We ran DFT-PBEsol on the (11-20) BeCd4SSe4 surface (R3m) (4.1 Å thick film) and found that its surface energy γ is 0.25 J/m².
We ran DFT-PBEsol on the (1 1 0) Ta3Nb4Mn surface (P4/mmm) (9.1 Å thick film) and found that its surface energy γ is 2.48 J/m².
We ran MACE-MPA-0 (machine-learned potential) on the (1 0 0) RuCoNiAl surface (I-4m2) (3.6 Å thick film) and found that its surface energy γ is 2.19 J/m².
We ran DFT-PBEsol on the (1 1 0) Au3Cu2Ge surface (P4/mmm) (8.8 Å thick film) and found that its surface energy γ is 1.01 J/m².
We ran hybrid DFT (HSE06) on the (001) surface of YZr2N3 (I4/mmm) (13.9 Å film) (remark: doubtful: it includes the strain energy of another functional's geometry) and found that its surface energy γ is 1.72 J/m².
When the (10-10) surface of Sc2Zr3N4 (P-3m1) (8.3 Å film) is calculated with HISS (remark: doubtful: it includes the strain energy of another functional's geometry), the surface energy γ is 2.67 J/m².
When the (0 0 1) Nb3WMo8 surface (Immm) (9.5 Å thick film) is calculated with DFT-PBEsol, the surface energy γ is 3.75 J/m².
We ran hybrid DFT (HSE06) on the (1 0 1) Hf5AlPb2 surface (I4/mcm) (12.3 Å thick film) (remark: doubtful: it includes the strain energy of another functional's geometry) and found that its surface energy γ is 1.63 J/m².
When the (1 0 0) ordered SrSe0.8Te0.2 surface (I4/m) (14.9 Å thick film) is calculated with GAM (remark: doubtful: it includes the strain energy of another functional's geometry), the surface energy γ is 0.44 J/m².
We ran DFT-PBEsol on the (1 1 0) LuNiAl2 surface (Cmcm) (11.1 Å thick film) and found that its surface energy γ is 1.97 J/m².
We ran PET-OMat-S (machine-learned potential) on the (10-10) surface of Ba2CuZn (P63/mmc) (3.9 Å film) and found that its surface energy γ is 0.49 J/m².
When the (1 0 0) KEuPdO3 surface (C2/m) (18.9 Å thick film) is calculated with HISS (remark: doubtful: it includes the strain energy of another functional's geometry), the surface energy γ is 0.71 J/m².